Calculated properties

r²SCAN predicts that CoGaAl in Pnma has a phonon energy at 50% accumulation of the 77 K electrical resistivity of 19 meV.
r²SCAN predicts that tetragonal HfAg in P4/nmm has a phonon energy at 50% accumulation of the 77 K electrical resistivity of 11 meV.
r²SCAN gives tetragonal Pt5ZnAs in P4/mmm a phonon energy at 50% accumulation of the 77 K electrical resistivity of 7.9 meV.
r²SCAN predicts that tetragonal Nb5AlP2 in I4/mcm has a phonon energy at 50% accumulation of the 77 K electrical resistivity of 20 meV.
PBEsol + spin-orbit coupling predicts that tetragonal BaRhPdSn2 in P4/nmm has a phonon energy at 50% accumulation of the 77 K electrical resistivity of 8.6 meV.
PBEsol + spin-orbit coupling predicts that tetragonal Ti4WIr3 in I4/mmm has a phonon energy at 50% accumulation of the 77 K electrical resistivity of 12 meV.
r²SCAN gives tetragonal La2O in P4/mmm a phonon energy at 50% accumulation of the 77 K electrical resistivity of 8.5 meV.
r²SCAN predicts that rhombohedral Y3Ag2Al7 in R-3m has a phonon energy at 50% accumulation of the 77 K electrical resistivity of 16 meV.